{"formula": "HfSSe", "sg": "P63mc", "xc": "rev-vdW-DF2", "formation energy per atom [eV per atom]": -1.34}
{"formula": "ScNbCu4Ga2", "sg": "#123", "xc": "PBEsol", "R at 589 nm [%]": 59.34, "index of refraction at 589 nm": 2.998, "589 nm extinction coefficient": 3.676, "index of refraction at 193 nm": 1.226, "193 nm extinction coefficient": 2.541}
{"formula": "Li2CaAsP", "sg": "#42", "case": "Fmm2-type ordering", "xc": "r2SCAN", "density ρ [g/cm3]": 2.943, "avg. NN distance rNN [Å]": 2.573, "lattice parameter a [Å]": 5.828, "lattice constant b [Å]": 17.50, "c-axis lattice parameter [Å]": 10.62}
{"formula": "KTaO3", "sg": "R-3", "xc": "PBEsol", "K0 [GPa]": 80, "lab value": "KTaO3 (cubic perovskite, Pm-3m): bulk modulus = 235 GPa (adiabatic)"}